Compound, System, Method, Remark, N-H bond length (min) [Å], Length of the longest nitrogen–hydrogen bond [Å], Length of the N–Si bond [Å], Surface–adsorbate N–Cl bond length [Å], H···acceptor distance of the hydrogen bond donated to N [Å]
amorphous Si3N4 surface with 4.3 NH2 and 4.3 NH groups per nm², "surface N atom (bonded to 2 H and Si, and to Cl of the adsorbate; donating an H bond to N; 0.8 Å below the adsorbate-free surface's top heavy atom) beside intact adsorbed ClF3, at a coverage of 0.86/nm²", r2SCAN+rVV10, "one small patch, and a learned potential made the glass; the surface is metastable, as it has a lower form; at best metastable, as a reacted form is lower", 1.02, 1.03, 1.83, 2.09, 2.27